According to rev-vdW-DF2, the reaction SiCl4* → SiCl3* + Cl* on Si-terminated tetragonal WSi2(112) precovered with 14.5 Si per nm² (1.24 nm² cell) (remark: the search may have missed a lower arrangement of the layer; the saddle is mainly another motion than the bond's breaking) has a Si-Cl distance in the transition state (breaking bond) of 2.13 Å, a magnitude of the transition state's imaginary frequency (rigid slab) of 77 cm-1, a net Bader charge on the adsorbate in the transition state of -0.24 e and a zero-point correction to the forward barrier of -0.02 eV. At the rev-vdW-DF2 level, SiH$_3$Cl(ads) → SiH$_3$(ads) + Cl(ads) on Si-terminated tetragonal MoSi$_2$(112), N(CH$_3$)$_2$-precovered at 4.0 nm⁻² (1.24 nm² cell) (remark: the barrier may be too low, as DFT didn't follow the whole path) shows a Si-Cl distance in the transition state (breaking bond) of 3.42 Å, a magnitude of the transition state's imaginary frequency (rigid slab) of 53 cm-1, a net Bader charge on the adsorbate in the transition state of -0.44 e and a zero-point correction to the forward barrier of -0.04 eV. At the rev-vdW-DF2 level, the reaction SiCl2N(CH3)2* → SiClN(CH3)2* + Cl* on Ni/Si-terminated NiSi(010) (axes b < a < c) (remark: the barrier may be too low, as DFT didn't follow the whole path) shows a Si-Cl distance in the transition state (breaking bond) of 2.60 Å, a magnitude of the transition state's imaginary frequency (rigid slab) of 12 cm-1, a net Bader charge on the adsorbate in the transition state of -0.67 e and a zero-point correction to the forward barrier of -0.02 eV. According to rev-vdW-DF2, the reaction SiCl2* → SiCl* + Cl* on Si-terminated Mo3Si(110) precovered with 11.8 O per nm² (1.35 nm² cell) (remark: the layer has a lower arrangement that the search missed; the saddle has no imaginary mode on a rigid slab; the surface itself rearranges; the layer rearranges into a higher form than its reference, and a lower one may exist) has a Si-Cl distance in the transition state (breaking bond) of 2.71 Å, a net Bader charge on the adsorbate in the transition state of -0.42 e and a zero-point correction to the forward barrier of -0.01 eV. At the rev-vdW-DF2 level, the reaction SiCl4* → SiCl3* + Cl* on Si-terminated CoSi2(111) precovered with 16.1 Si per nm² (1.12 nm² cell) shows a Si-Cl distance in the transition state (breaking bond) of 2.23 Å, a magnitude of the transition state's imaginary frequency (rigid slab) of 48 cm-1, a net Bader charge on the adsorbate in the transition state of -0.48 e and a zero-point correction to the forward barrier of -0.03 eV.